First-principles data

compound & functional & segregation energy relative to the bulk [eV] & change in electron Schottky barrier height [eV] \\
\hline
a-Ti0.33Si0.67/Si interface model 4 with B_Si in plane 3 (site 4, 4 Si in the first shell) & HSE06 with spin–orbit coupling & -0.26 & 0.740 \\
P substituting for Si in atomic plane 2 of the interface between amorphous Ti0.50(Si,Ge)0.50 and Si0.5Ge0.5 (site 1, coordinated by 2 Ge and 2 Si, sample 15) & HSE06 (VASP, unrelaxed) & -0.95 & -0.690 \\